Simulation summary

Within LDA, Al2MoC2 (space group #187) is found to have a density of states within about 0.2 eV of the Fermi energy of 0.410 states/eV per atom. Within PBEsol, CdHg3STe3 (space group #25) (in the ZnHg3STe3 lattice) is found to have an average nearest-neighbor distance ⟨dNN⟩ of 2.638 Å and a mean bond length between the Cd site and its 4 nearest neighbours of 2.646 Å. Within HSE06+D3, Hf4SnS9Se (space group #156) (P = 6 GPa) is found to have a calculated VBM–CBM gap of 0.96 eV. Within HSE06, Hf6CdBi2 (space group #189) is found to have an E_form of -0.11 eV atom⁻¹. Within HSE06, SrLu2HfO6 (space group #148) (biaxial ε∥ = +1%, (0001) plane) (remark: doubtful) is found to have a mh* (harmonic average over directions) of 3.260 m_0. Within PET-OMAD-S (machine-learned potential), TaV3Pd4 (space group #2) is found to have a mean atomic volume of 14.5 A^3/atom. Sn3HfSSe7 (space group Cm) was studied in rVV10 (remark: without LO-TO splitting), where its ω_max(Γ) equals 288 cm⁻¹. SnZn4Se5 (space group #139) was studied in HSE06, where its density of states within about 0.2 eV of the Fermi energy equals 0.134 states/eV per atom.